DFT results

Compound & Case & Method & Remark & ΔG at 25 °C from the lower to the upper of the two points defining the ωB97M-V barrier [kJ/mol] \\
\hline
Si-Si bond oxidation by H2O2 in water (silicon cluster model Si(OH)3-SiH3) & explicit solvation by 2 extra waters, 1 molar etchant, oxidation in more than one elementary step & B3LYP-D4/C-PCM & this method missed its lab check & 78.8 \\
cleavage of the Si–N bond in the silicon nitride model cluster Si(NHSiH3)3-NH2 by aqueous HF2⁻ in the presence of NH4⁺ & 1 M pre-complexed etchant, +3 explicit H2O, associative route & B3LYP-D4/C-PCM & this method missed its lab check; ωB97M-V's Si-N barriers are far below those from measured etch rates & 37.8 \\
joint attack of HF and H3O⁺ in water that cleaves the Ge–O bond of Ge(OH)3-OSi(OH)3 (a molecular model of SiGe oxide) & 1 M pre-complexed etchant, +3 explicit H2O, associative route & B3LYP-D4/C-PCM & this method missed its lab check & 18.7 \\
breaking of the germanium-germanium bond in GeH(GeH3)2-GeH3 (a molecular model of germanium) by the HF2⁻ ion in water & direct mechanism with no adduct intermediate, 3 additional explicit waters, etchant concentration 1 mol/L & B3LYP-D4/C-PCM & this method missed its lab check; ωB97M-V's barriers for Ge and SiGe are far above those from measured etch rates & 177.8 \\
aqueous-phase scission of the Si-C linkage by F⁻ in the Si(CH3)3-CH3 cluster representing a low-κ organosilicate dielectric & direct mechanism with no adduct intermediate, 3 additional explicit waters, etchant concentration 1 mol/L & B3LYP-D4/C-PCM & this method missed its lab check; B3LYP-D4 and ωB97M-V disagree, so the saddle may be misplaced & 223.7 \\
aqueous cleavage of the Si-N bond of Si(OSi(OH)3)(OH)2-NHSiH3 (a cluster model of nitride with silica on it) by F⁻ & 3 additional explicit water molecules, 1 M etchant, associative mechanism & B3LYP-D4/C-PCM & this method missed its lab check; ωB97M-V's Si-N barriers are far below those from measured etch rates & 61.2 \\
HF attack on the phosphosilicate glass (PSG) model cluster Si(OH)3-OPO(OH)2 in water with rupture of the Si–O bond & 3 additional explicit water molecules, 1 M etchant, associative mechanism & B3LYP-D4/C-PCM & this method missed its lab check & 44.6 \\
Si–Si hydrolysis of SiH(SiH3)2-SiH3 (silicon cluster model, aqueous, NH3-assisted) & 3 additional explicit water molecules, 1 M etchant, associative mechanism & B3LYP-D4/C-PCM & this method missed its lab check & 118.8 \\